GeCrTe3, sheet
functional: rSCAN
conduction band minimum below the vacuum level: 4.59 eV

orthorhombic AlB2N2P(100) slab (Imm2, no. 44), t_film = 5.3 Å
functional: PBE+D3
conduction band minimum below the vacuum level: 4.10 eV

ThCr2Si2-type BaZn2As2(101) slab, t_film = 7.8 Å
functional: r2SCAN+D3(BJ)
conduction band minimum below the vacuum level: 3.71 eV

GaSb, slab model of the (110) surface, ~9 Å thick, outermost Sb replaced by As
functional: HSE06@PBE
conduction band minimum below the vacuum level: 3.83 eV

Janus SnSSe (P3m1), sheet, 4 layers
functional: r2SCAN+rVV10
remark: doubtful
conduction band minimum below the vacuum level: 5.94 eV

Bi2Te3, 2D sheet
functional: DFT-PBE
conduction band minimum below the vacuum level: 4.49 eV

HgZnTe2 (R3m), (11-20) surface, 4.4 Å film
functional: DFT-PBEsol
conduction band minimum below the vacuum level: 3.57 eV

tetragonal KInTe2(101) slab (I4/mcm, no. 140), t_film = 11.1 Å
functional: DFT-PBE
conduction band minimum below the vacuum level: 3.21 eV